Simulation summary

formula  symmetry  system  method  remark  result
BaPtSnGe2  I4mm  substitutional Ag impurity at the Pt site (Ag_Pt), sublattice concentration 1/5  DFT (LDA)  -  mean density of states in a window of roughly ±0.4 eV centred on EF 0.364 states/eV per atom
rhombohedral BFO  R3c  substitutional Cl impurity at the O site (Cl_O), sublattice concentration 1/18  DFT-r2SCAN  doubtful: the moment doesn't fit the electron count, so bands are partly filled on this k-mesh  total magnetization of the cell 0.691 μB; largest local spin magnetic moment μ_spin 3.947 μB
Ba2AgSbO6  I4/m  -  BEEF-vdW  -  calculated maximum bandgap in the neighbourhood of the Fermi energy 0.934 eV; calculated electronic gap between occupied and empty levels 0.934 eV
Zr5Ag  P4/mmm  (101)-oriented surface, film thickness 9.2 Å  v2-sregTM  -  mean density of states in a window of roughly ±0.2 eV centred on EF 1.195 states/eV per atom
Cu6AlSn  P-6m2  -  DFT-r2SCAN  -  D_calc 8.362 g/cm³; avg. NN distance rNN 2.581 Å; average distance from Sn to its 12 nearest neighbors 2.670 Å; average distance from Al to its 12 nearest neighbors 2.646 Å
Ba2Nb5O9  P4/mmm  substitutional W impurity at the Nb site (W_Nb) (5-fold site), sublattice concentration 1/10  DFT-HSE06  -  substitution energy 2.29 eV
Au2Bi3  P63/mmc  (0001)-oriented surface, film thickness 20.0 Å  r²SCAN+SOC  -  mean density of states in a window of roughly ±0.2 eV centred on EF 0.521 states/eV per atom
HfZrS2Se2  C2/m  sheet, 5 layers  rVV10  -  hole effective mass mh* harmonically averaged over directions 0.225 m_e
Ge3Se2S  Amm2  -  rev-vdW-DF2  -  calculated band-gap energy 0.00 eV
Sr2In2O5  C2/m  (100) surface, 4.8 Å film  r²SCAN+rVV10  -  electron affinity (EA) 2.47 eV
chalcopyrite copper aluminum telluride  -  substitutional Li impurity at the Cu site (Li_Cu), sublattice concentration 1/8  PET-OMat-S (machine-learned potential)  -  substitution energy -1.45 eV
RuCo5Al6  C2/m  substitutional Ni impurity at the Co site (Ni_Co) (site 1 of 3), sublattice concentration 1/15  DFT-PBEsol  -  mean density of states in a window of roughly ±0.4 eV centred on EF 0.365 states/eV per atom
MgTiIrGa  F-43m  -  DFT (LDA)  -  linear birefringence (e-ray index minus o-ray index) 0.000
Rb2MoOBr5  I4mm  substitutional Ta impurity at the Mo site (Ta_Mo), sublattice concentration 1/4  DD-PBE0  -  calculated maximum bandgap in the neighbourhood of the Fermi energy 3.683 eV; calculated electronic gap between occupied and empty levels 3.683 eV; total magnetization of the cell 3 μB; largest local spin magnetic moment μ_spin 0.916 μB
MgSc2Hf  R-3m  neutral Sc antisite on the Hf site (Sc_Hf), 36-site supercell, all Δμ = 0 relative to the elemental phases  DFT-PBEsol  doubtful: it relaxed to a cell whose proportions differ from the given one's by over 8%  ΔEf 0.03 eV
Ca3InGa  Cmcm  -  DFT-PBEsol  without LO-TO splitting  highest Γ-point phonon frequency 196 cm⁻¹